Calculated properties

Crystal  Theory  Remark  Result
vapor-phase conversion of Co(CO)2(NO) into CoHBr(CO)2(NO) via HBr oxidative addition  ωB97X-D3(BJ)  spin-contaminated  Hirshfeld atomic charge on cobalt in reactant 1 0.10 e
vapor-phase conversion of CoH(PF3)3 into CoH(C2H5)I(PF3)3 via CH3CH2I oxidative addition  ωB97X-D3(BJ)  -  Hirshfeld atomic charge on cobalt in reactant 1 -0.18 e; second reactant's reacting C–I bond length 2.13 Å; Mayer bond index for the C-I bond that reacts in the second reactant 1.03; second reactant's Hirshfeld charge on the reaction-site carbon atom -0.08 e